Computed values

Within WC, N₃Nb₂Ta (C2/m) (remark: doubtful: it includes the strain energy of another functional's geometry) is found to have a formation energy per atom of -1.14 eV atom⁻¹.
Au₂Cl₃I₃K₂ (Fmm2) was studied in PET-MAD-S 1.6+D3(BJ) (machine-learned potential), where its formation energy per atom equals -1.08 eV atom⁻¹.
CoCu₂Mo (Amm2) was studied in DFT (PBE), where its formation energy per atom equals 0.23 eV atom⁻¹.
In₄N₅Y (C2/m) was studied in MACE-MPA-0 (machine-learned potential), where its formation energy per atom equals -0.15 eV atom⁻¹.